DFT results

PBE0-D3(BJ)//ωB97X-D3(BJ) predicts that the gas-phase ion-pair formation e⁻ + SnCl3(SMe) → SnCl3⁻ + SMe⁺ + e⁻ (remark: not checked against measurements) has a thermodynamic threshold (T = 0 K) of 7.79 eV.

r2SCAN gives Se substituting for Cu at the Σ5 (310)[001] symmetric tilt grain boundary in fcc Cu (one Se atom per 0.20 nm² of boundary, pulled along its normal at 0 K with the lateral lattice held, 40-site bicrystal 3.6 Å across at its narrowest with boundaries 12 Å apart, strain counted from the clean bicrystal's length) (remark: not fully relaxed) a largest void radius r_void to the nearest atomic center at ε = 15% of 2.5 Å and a largest lateral slip between neighbouring atoms (at 15% strain) of 0.6 Å.

rev-vdW-DF2 gives the reaction of adsorbed cyclo[CCCHCHCHCH] with adsorbed O to adsorbed cyclo[CCCCHCHCH] and OH on Rh(211) (remark: not checked against measurements) a ΔE_rxn (species adsorbed separately) of 0.19 eV.

r²SCAN on r²SCAN+rVV10 geometries predicts that a Cl atom (in BCl2; bonded to B, and to Hf of the surface) of reacted BCl3 (split into BCl2 (on Hf and O) and Cl (on Hf)) on bare monoclinic HfO2(001) (coverage 0.95 per nm²) (remark: the surface is metastable, as it has a lower form; other products may be lower) has a Bader atomic charge q(Cl) in the electronic ground state of -0.69 e, a Cl Bader charge (core-hole state, incl. hole charge) of 0.04 e and an increase in the adsorbate's Bader electron population with the core hole (an overestimate of the charge transfer) of 0.23.

r²SCAN ΔSCF on r²SCAN+rVV10 geometries predicts that a C atom (in a molecule with no bond to the surface; bonded to 3 H and Hf; C-Hf 2.24 Å) of intact adsorbed HfCp2Me2 on amorphous SiO2 with 4.1 OH per nm² (coverage 0.69 per nm²) (remark: its lab check passed, but had no case like this; one small patch, and a learned potential made the glass; the surface is metastable, as it has a lower form) has a C 1s BE (vs. E_vac of the adsorbate-free surface, one-point calibration to experiment) of 287.95 eV.

r²SCAN + Landauer transport predicts that Co substituting for Ru at the Σ3 (112)[1-10] symmetric tilt grain boundary in CsCl-type RuAl (solute coverage 1.15 atoms/nm²) (remark: this method missed its lab check on pure metals' clean boundaries; the functionals differ widely on the added resistance; what a magnetic solute adds depends strongly on the functional; the functionals differ on the solute's moment; may not be converged) has an excess specific resistance relative to the clean boundary of 0.151 fΩ m², a RA of 0.807 fΩ m², a 1 − T̄ (T̄ = mean electron transmission probability) of 52.4 % and a Landauer G/A of 0.6493 ×10¹⁵ S/m².

HSE06 on r²SCAN geometries predicts that an O atom (bonded to 2 In and 1 Ga; 3.42 Å from the defect) at an O vacancy holding one H (charge -1; as H on metal; the missing O was bonded to 1 In and 2 Zn; nearest metals In at 1.7 Å, Zn at 1.8 Å, Zn at 1.9 Å, Zn at 2.5 Å and Zn at 3.2 Å) in amorphous InGaZnO4 of low density (5.24 g/cm³) (remark: such values missed their lab check; a learned potential made the glass; metals trap two of the electrons, and in HSE06 such forms are almost never as stable as charge +1) has a C_Q(¹⁷O) of 5.71 MHz.

RPBE//rev-vdW-DF2 gives the reaction Ru(Cp)* + H* → Ru* + CpH* on Ru/Si-terminated CsCl-type RuSi(110) (remark: the saddle is only one stage's, and another may be higher; DFT didn't follow the whole path) a ΔE‡ from the separately adsorbed reactants of 3.05 eV.